Calculated properties

- NaLi₃Se₂ (P4̄m2): rMGGAC computed band-gap energy 4.04 eV